Simulation summary

With DFT (PBEsol), we obtain for Ca2Pd2Cu [Immm] a ΔHf of -0.5 eV per atom.

Calculations on monoclinic InZnCuSe₃ [Cm, #8] with MS2 (remark: doubtful: it includes the strain energy of another functional's geometry) yield a ΔHf of -0.5 eV per atom.

With GAM, we obtain for tetragonal In₂MgSe₄ [I4̄2m, #121] a ΔHf of -0.5 eV per atom.

Calculations on monoclinic VHfSi₂O₇ [C2, #5] with DFT (PBEsol) yield a ΔHf of -2.8 eV per atom.

With PET-OMat-S (machine-learned potential), we obtain for tetragonal NbYSi [P4/nmm, #129] a ΔHf of -0.6 eV per atom.

Calculations on AlTaGe [P4/nmm] with optB88-vdW (remark: doubtful: it includes the strain energy of another functional's geometry) yield a ΔHf of -0.2 eV per atom.

With DFT-LDA, we obtain for monoclinic CdTlFBr₂ [P2₁/m, #11] (remark: doubtful: it includes the strain energy of another functional's geometry) a ΔHf of -1.4 eV per atom.

Calculations on tetragonal Sn₂Nb [I4/mcm, #140] with DFT (PBEsol) yield a ΔHf of -0.2 eV per atom.

With DFT-LDA, we obtain for SnCd2Te3 [Ama2] (remark: doubtful: it includes the strain energy of another functional's geometry) a ΔHf of -0.3 eV per atom.

With r2SCAN meta-GGA, we obtain for orthorhombic RuCo₃Mo₄W₂ [Amm2, #38] a ΔHf of 0.1 eV per atom.

Calculations on rhombohedral PbSrS₂ [R3̄m, #166] with DFT (PBEsol) yield a ΔHf of -1.4 eV per atom.

With WC, we obtain for rhombohedral Sc₃LuO₆ [R3, #146] (remark: doubtful: it includes the strain energy of another functional's geometry) a ΔHf of -3.6 eV per atom.

Calculations on rhombohedral Ga₄HgAs₄S [R3m, #160] with PET-OMAD-S (machine-learned potential) yield a ΔHf of -0.3 eV per atom.

Calculations on trigonal Cu₂CaAs₂ [P3̄m1, #164] with r2SCAN meta-GGA yield a ΔHf of -0.5 eV per atom.

Calculations on In2AlGaN3P [Cm] with DFT-LDA (remark: doubtful: it includes the strain energy of another functional's geometry) yield a ΔHf of -0.4 eV per atom.

Calculations on hexagonal AlAg₅ [P6̄2m, #189] with DFT (PBEsol) yield a ΔHf of -0.1 eV per atom.

Calculations on monoclinic Pb₄PtPd₃ [Pm, #6] with DFT (PBEsol) yield a ΔHf of -0.2 eV per atom.

Calculations on trigonal Zr₂N [P3̄m1, #164] with rev-vdW-DF2 yield a ΔHf of -1.4 eV per atom.

Calculations on monoclinic AlInHg₂Cl₄ [Cm, #8] with r2SCAN meta-GGA yield a ΔHf of -1.1 eV per atom.

With HSE06 hybrid DFT, we obtain for trigonal SnZr₂Pb₃O₉ [P3m1, #156] a ΔHf of -2.2 eV per atom.

With r2SCAN meta-GGA, we obtain for orthorhombic Cd₃Hg₂SSe₄ [Imm2, #44] a ΔHf of -0.6 eV per atom.

Calculations on cubic AlIrHfBa [F4̄3m, #216] with SCAN yield a ΔHf of 0.0 eV per atom.

Calculations on NiFe2ZnN [P4/mmm] with HSE06 hybrid DFT (remark: doubtful: it includes the strain energy of another functional's geometry) yield a ΔHf of -0.1 eV per atom.

With OFR2, we obtain for tetragonal Ir₂Mo₅Ti [P4̄m2, #115] (remark: doubtful: it includes the strain energy of another functional's geometry) a ΔHf of -0.2 eV per atom.